Compound  Space group  System  Theory  Remark  Result
Co2AlSi2  P-3m1  Pt substituting for Co, 1 in 12  DFT-PBEsol  -  average DOS within approximately ±0.4 eV of the Fermi level 0.290 states/eV per atom
tin monoselenide (SnSe)  -  (110)-oriented film, t ≈ 8 Å, outermost Se atoms replaced with Te  DFT-PBEsol  doubtful  WF 3.99 eV
Hf2RuSi2(0 1 0)  C2/m  slab thickness = 6.0 Å  DFT-r2SCAN  -  surface energy 2.60 J m⁻²
Cr3Mo3P4Zr  P-6m2  -  DFT-PBEsol  -  atomic volume 13.5 Å^3/atom